DFT results

1. SiH2I2 adsorbed on bare cubic TaN(100), distorted, coverage 0.65 per nm², intact: rev-vdW-DF2 (remark: may include a relaxation of the slab itself; the thin slab distorts; the surface is metastable, as it has a lower form; at best metastable, as a reacted form is lower in r2SCAN+rVV10) min. d(I–Ta), adsorbate I to surface Ta 2.93 angstrom